DFT results

Calculations on Si substituting for Al at the Σ5 (310)[001] symmetric tilt grain boundary in θ-CuAl<sub>2</sub> (substitutional at an Al site 3.5 Å from the GB plane, one solute per 0.91 nm²) with r2SCAN (remark: not checked against measurements) yield an energy change on moving the solute from a substitutional site in bulk CuAl<sub>2</sub> to the segregation site of -0.04 eV.
Calculations on SiBr<sub>3</sub>Cl on Si-terminated TiSi(210) (b < c < a setting) with rev-vdW-DF2 (remark: this method missed its lab check) yield an E<sub>ad</sub> (negative = bound) of -0.76 eV and a ΔE<sub>form</sub> (ref. HCl(g), SiH<sub>4</sub>(g), HBr(g), H<sub>2</sub>(g)) of -3.79 eV.
With HSE06 ΔSCF on r²SCAN geometries, we obtain for an O atom (neighbours Zn at 1.95 Å (which has 4 O), In at 2.08 Å (5 O), Ga at 2.15 Å (5 O), Zn at 2.18 Å (5 O)) in amorphous InGaZnO_x (In/Ga/Zn molar ratio 2/1/2) (pristine, quenched model 2) (remark: not checked against measurements; a learned potential made the glass) an O 1s BE shift vs. mean O BE of the defect-free film of -0.72 eV.
Calculations on a C atom (in C4H12N2Zr; bonded to 3 H and N; one of 4 alike) of the adsorbed product of the step O-H* + O-Zr(NMe2)3* → (O)2Zr(NMe2)2* + HNMe2 (earlier: Zr(NMe2)4 binds at O-H and loses NMe2 as HNMe2) on hydroxylated α-Al<sub>2</sub>O<sub>3</sub>(0001) surface with 15.3 bridging OH groups per nm² (at a coverage of 0.73/nm²) with r²SCAN+rVV10 (remark: the product may have lower forms) yield a smallest bond length d(C–H) of 1.10 Å, a maximum C–H bond length of 1.11 Å, a bonded C–N distance of 1.44 Å and a height z (z = 0 at the top heavy atom of the adsorbate-free surface) of 3.1 Å.